Within DFT (r2SCAN), YSc [Pmma, #51] is found to have a mean atoms-in-molecules (AIM) basin volume for Y of 26.7 Å3 and a mean atoms-in-molecules (AIM) basin volume for Sc of 31.0 Å3.
C8H18Cl2N2O2Zn [P-1] was studied in r2SCAN+rVV10, where its mean atoms-in-molecules (AIM) basin volume for N equals 10.5 Å3, its mean atoms-in-molecules (AIM) basin volume for H equals 6.2 Å3, its mean atoms-in-molecules (AIM) basin volume for Zn equals 11.8 Å3, its mean atoms-in-molecules (AIM) basin volume for C equals 7.6 Å3, its mean atoms-in-molecules (AIM) basin volume for O equals 13.7 Å3 and its mean atoms-in-molecules (AIM) basin volume for Cl equals 33.2 Å3.
Within DFT (r2SCAN), LaCoRuSi2 [I-4m2, #119] is found to have a mean atoms-in-molecules (AIM) basin volume for La of 20.3 Å3, a mean atoms-in-molecules (AIM) basin volume for Co of 14.0 Å3, a mean atoms-in-molecules (AIM) basin volume for Ru of 19.8 Å3 and a mean atoms-in-molecules (AIM) basin volume for Si of 15.5 Å3.
Within r2SCAN+rVV10, C14H18Cl2N2PdS2 [P21/c] is found to have a mean atoms-in-molecules (AIM) basin volume for N of 11.5 Å3, a mean atoms-in-molecules (AIM) basin volume for H of 5.9 Å3, a mean atoms-in-molecules (AIM) basin volume for Pd of 18.3 Å3, a mean atoms-in-molecules (AIM) basin volume for C of 10.5 Å3, a mean atoms-in-molecules (AIM) basin volume for S of 26.9 Å3 and a mean atoms-in-molecules (AIM) basin volume for Cl of 30.1 Å3.
Within DFT (r2SCAN), Y3Mg3RhCuAl [P-6, #174] is found to have a mean atoms-in-molecules (AIM) basin volume for Y of 17.9 Å3, a mean atoms-in-molecules (AIM) basin volume for Mg of 8.8 Å3, a mean atoms-in-molecules (AIM) basin volume for Rh of 38.2 Å3, a mean atoms-in-molecules (AIM) basin volume for Cu of 39.4 Å3 and a mean atoms-in-molecules (AIM) basin volume for Al of 40.6 Å3.
Fe5Pt6Cu [Cmmm] was studied in DFT (r2SCAN), where its mean atoms-in-molecules (AIM) basin volume for Fe equals 9.9 Å3, its mean atoms-in-molecules (AIM) basin volume for Pt equals 17.8 Å3 and its mean atoms-in-molecules (AIM) basin volume for Cu equals 10.4 Å3.
Within r2SCAN+U, Rb2CoO4 [Pnma] is found to have a mean atoms-in-molecules (AIM) basin volume for Rb of 24.9 Å3, a mean atoms-in-molecules (AIM) basin volume for Co of 7.7 Å3 and a mean atoms-in-molecules (AIM) basin volume for O of 17.3 Å3.
HgAs2 [C2/m, #12] was studied in r2SCAN+rVV10, where its mean atoms-in-molecules (AIM) basin volume for Hg equals 29.1 Å3 and its mean atoms-in-molecules (AIM) basin volume for As equals 25.3 Å3.
Within r2SCAN+rVV10, Sr6AuP2N [P2_1/c, #14] is found to have a mean atoms-in-molecules (AIM) basin volume for Sr of 22.1 Å3, a mean atoms-in-molecules (AIM) basin volume for Au of 48.6 Å3, a mean atoms-in-molecules (AIM) basin volume for P of 44.2 Å3 and a mean atoms-in-molecules (AIM) basin volume for N of 23.1 Å3.
La3Bi2S [P-3m1] was studied in r2SCAN+rVV10, where its mean atoms-in-molecules (AIM) basin volume for La equals 24.5 Å3, its mean atoms-in-molecules (AIM) basin volume for Bi equals 45.0 Å3 and its mean atoms-in-molecules (AIM) basin volume for S equals 30.9 Å3.
CaCo(AsO4)(OH) [P212121] was studied in r2SCAN+U, where its mean atoms-in-molecules (AIM) basin volume for Ca equals 12.0 Å3, its mean atoms-in-molecules (AIM) basin volume for Co equals 9.0 Å3, its mean atoms-in-molecules (AIM) basin volume for H equals 1.6 Å3, its mean atoms-in-molecules (AIM) basin volume for As equals 7.7 Å3 and its mean atoms-in-molecules (AIM) basin volume for O equals 13.9 Å3.
HfCu3 [Pmmn, #59] was studied in DFT (r2SCAN), where its mean atoms-in-molecules (AIM) basin volume for Hf equals 13.2 Å3 and its mean atoms-in-molecules (AIM) basin volume for Cu equals 14.1 Å3.